First-principles data

rock-salt magnesia, Mn dopant on a Mg site (Mn<sub>Mg</sub>), charge +2, spin 3/2, about Oh symmetry, nucleus: Mn with 6 O at 1.93 Å, part of the defect and with the most spin by HSE06 (remark: not checked against measurements) -> C<sub>Q</sub>(⁵⁵Mn) 0.00 MHz
Pd-doped (11-21)[1-100] symmetric tilt GB in hcp Ru, substituting for Ru 1.9 Å from the boundary plane, one solute atom per 0.84 nm² by r2SCAN (remark: this method missed its lab check) -> ΔE<sub>seg</sub> (bulk Ru substitutional reference, negative = exothermic segregation) -0.15 eV
gas-phase DEA pathway from WCl<sub>5</sub>(NiPr<sub>2</sub>) to the fragment anion NiPr<sub>2</sub>⁻ and its neutral counterpart WCl<sub>5</sub> by ωB97M-V//ωB97X-D3(BJ) (remark: not checked against measurements) -> thermodynamic energy threshold E<sub>thr</sub> at 0 K 0.95 eV
Ga7AlAs8 (F-43m), Sn on Ga's site, an ordered alloy, on the 4a site with 4 As neighbours at a mean 2.46 Å by r²SCAN with HSE06 band edges + a hydrogenic model with r²SCAN's band mass (remark: spin-orbit coupling matters here, and is left out; this method missed its lab check) -> (+1/0) charge transition level above the VBM 1.48 eV, (+1/0) charge transition level below the CBM 0.01 eV
Ir(acac)3 adsorbed on Ir(211) precovered with 1.1 acac per nm², 1.82 nm² cell, acac: acetylacetonate by rev-vdW-DF2 -> shortest C-Ir distance (adsorbate C, surface Ir) 2.15 angstrom, shortest O-Ir distance (adsorbate O, surface Ir) 2.08 angstrom, r<sub>max</sub>(C–C), adsorbate-internal bonds 1.51 angstrom, longest Ir-O bond length in the adsorbate 2.04 angstrom, longest C-O bond length in the adsorbate 1.41 angstrom
[CeF₅(OH)]²⁻ dianion in the aqueous phase, octahedral, singlet by B3LYP-D4/C-PCM with no outer waters -> shortest Ce–F bond length 2.191 angstrom, longest Ce–F bond length 2.197 angstrom, Ce–OH bond length 2.217 angstrom
SiH3SiHSiH3 adsorbed on Si-terminated MnP-type RhSi(011) (axes b < a < c) precovered with 10.1 F per nm², 1.58 nm² cell by rev-vdW-DF2 (remark: the surface itself rearranges; an adsorbed state may be short-lived; the layer has a lower arrangement that the search missed; may include a further rebuilding of the surface) -> Bader charge on the adsorbate (net) 0.78 e, change in work function due to adsorption -0.58 eV, wavenumber of the stiffest harmonic adsorbate mode 2200 cm-1
Ti(OiPr)4 adsorbed on hydroxylated bixbyite In2O3(111), with 3.4 bridging OH per nm², coverage 0.56 per nm², intact by HSE06-D3//r²SCAN+rVV10 (remark: not checked against measurements) -> adsorbate binding energy E<sub>b</sub> (more negative = stronger binding) -2.49 eV
atomically adsorbed nitrogen on bare α-Al<sub>2</sub>O<sub>3</sub>(1-102), coverage 0.82 per nm² by r²SCAN+rVV10 -> Bader charge on the adsorbate (net, positive for electron loss) -0.53 e, E<sub>vac</sub>(after adsorption) − E<sub>vac</sub>(before adsorption) 0.41 eV, adsorbate spin magnetic moment from Hirshfeld partitioning (absolute value) 0.79 μ_B
cubic STO, Ar at an interstitial site (Ar<sub>i</sub>), in the growth that favours it most, with chemical potentials relative to the elements of 0 eV for Ar by r²SCAN with HSE06 band edges (remark: a lower state may be missing; not checked against measurements) -> defect formation energy of the +2 charge state for E<sub>F</sub> at the valence band edge 3.40 eV, defect formation energy of the +1 charge state for E<sub>F</sub> at the valence band edge 5.67 eV, formation energy for E<sub>F</sub> in the middle of the band gap 6.74 eV
single-layer SnSe<sub>2</sub> stacked on polar single-layer CuBiP<sub>2</sub>Se<sub>6</sub>, √3×√3 on 1×1 cells, rotated by 30°, the polar layer strained to fit, the polar layer's dipole away from SnSe2, which lies on its side without the Cu by optB86b-vdW (remark: not checked against measurements) -> ΔV (vacuum above minus vacuum below) -0.468 V
amorphous In-Zn-O with In:Zn = 1:5, Zn atom (bonded to 4 O; 3.37 Å from the defect) at interstitial H (charge -1; as a hydroxyl; nearest metals Zn at 2.4 Å, Zn at 2.4 Å, Zn at 2.4 Å, Zn at 2.6 Å and Zn at 2.7 Å) by r2SCAN (remark: such values missed their lab check; a learned potential made the glass; metals trap two of the electrons, and in HSE06 such forms are almost never as stable as charge +1; includes a lasting rearrangement of the glass) -> zinc-67 quadrupolar coupling C_Q 21.8 MHz, asymmetry parameter η of the electric field gradient tensor 0.83